DFT-r2SCAN run on MgS2 in Pnnm finished: crystallographic density D_x = 2.51 g/cm³, ΔE vs. competing phases = 43 meV/atom
r2SCAN+D4 run on HfSb2O6 in P3 finished: smallest principal value of the conduction-band effective mass tensor = 0.65 m₀, effective electron mass m_n* in the direction of largest mass = 0.81 m₀, m*_DOS,e = 1.28 m₀, CB to CB+1 separation ΔE at the CBM k-point = 1.78 eV, minimum CB to CB+1 separation ΔE_min around the CBM = 1.62 eV, minimum eigenvalue of the hole effective-mass tensor = 0.44 m₀
phonons alone in PBEsol, at 300 K run on CaPdH2 in P4/mmm finished: electron mean free path at 300 K = 17.0 nm
DFT-HSE06 run on KBiTe2 in R-3m finished: volume per atom = 36.9 Å³/atom